CrGeO4 (#109) by DFT (PBEsol) → magnetic moment 0.33 μB/atom
ordered In0.6Ga0.4P0.4Sb0.6 (#160), (11-20) surface, 4.3 Å thin film by DFT (PBEsol) → electron affinity 3.77 eV
Nb4Ru5Ir (#2) by r2SCAN+SOC → density of states within about 0.2 eV of the Fermi level 0.602 states/eV per atom
Cr7Se8 (#12), Te_Se (site 1 of 3), 1 out of 16 by PET-OMat-S (machine-learned potential) → substitution energy 0.59 eV
RuPt4Cu2Al (#123), neutral Ru_Pt, supercell of 32 atoms by SCAN+rVV10 → density of states within about 0.4 eV of the Fermi level 0.813 states/eV per atom
γ2-Mn5Al8, Pd_Mn (next to 6 Al and 6 Mn), 1 out of 10 by SevenNet-l3i5 (machine-learned potential) → substitution energy -0.44 eV
NbMoS4, Al_Mo in a sheet, in-plane strain εxx = εyy = +4%, 25% Al by WC → density of states within about 0.4 eV of the Fermi level 0.438 states/eV per atom
LaRu2P2 (I4/mmm), (101) surface, 3.8 Å film by DFT (PBEsol) → work function 4.49 eV
LaCuPdSb2 (#67), In_Sb (4-fold site), 1 out of 12 by r2SCAN+SOC → density of states within about 0.4 eV of the Fermi level 0.399 states/eV per atom
MgMnRhPt, thin film exposing the (110) face, thickness t ≈ 9 Å by WC → magnetic moment 1.09 μB/atom
Rb2HgGeSe4 (#82), (100) surface, 15.5 Å thin film by HSE06 hybrid DFT → mean distance to the nearest neighbour 2.659 Å, distance between the film's outermost nuclei 14.64 Å, shortest distance between two atoms 2.278 Å
CoNi4Ag3 (#65) by EAM (force field) → volume 13.7 Å³/atom